DFT results

At the r2SCAN+rVV10 level, GdBi6InGe4Te15 (P3) (remark: the magnetic order is undecided) shows a net magnetization of 0.3 μB/atom.

At the r2SCAN+U level, HgMnTe3O12 (P2/c) (remark: the magnetic order is undecided) shows a net magnetization of 0.2 μB/atom.